{"formula": "Be1 H6 Rb4", "sg": "Cm", "xc": "hybrid DFT (HSE06)", "calculated E_g [eV]": 4.2}
{"formula": "beta-calcium tetrahydroborate", "sg": "P42/m", "xc": "hybrid DFT (HSE06)", "calculated E_g [eV]": 6.6}
{"formula": "C2H7N7O", "sg": "P21/c", "xc": "r²SCAN+rVV10", "calculated E_g [eV]": 4.4}
{"formula": "Li3 Mg2 Mo1 O6", "sg": "C2/m", "xc": "hybrid DFT (HSE06)", "calculated E_g [eV]": 2.0}